C5H13Cl3N2Zn (No. 4), at 4 GPa | rVV10 | computed energy gap: 5.07 eV
TiCu3Al2 (No. 194) | DFT (PBEsol) | computed energy gap: 0.00 eV
Ag2GeO3 (No. 44) | DFT (r2SCAN) | computed energy gap: 0.26 eV; vs experimental value: Ag2GeO3 (phase not stated): band gap = 1.8 eV
V2MoS2Se4 (No. 156) | HSEsol | computed energy gap: 0.81 eV